Calculated properties

According to rev-vdW-DF2 on r²SCAN+rVV10 geometries, one N2 molecule in amorphous Nb2O5 (at one cell's bottleneck, in a ring of 7 Nb and 7 O atoms, centred 2 Å from the nearest atom of the undisturbed glass, closest contact N to O 2.38 Å) (remark: not checked against measurements; a learned potential made the glass; bonds of the glass change; a lower path may be missing; the energy may include a settling of the glass) has a barrier to diffusion (highest point of the easiest path through the glass, relative to the lowest site) of 2.61 eV.